Simulation summary

When a (010)-oriented surface of actinium niobium oxide AcNbO4 (Cmc21, #36) is calculated with r2SCAN+rVV10, the surface energy per unit area is 0.84 J/m².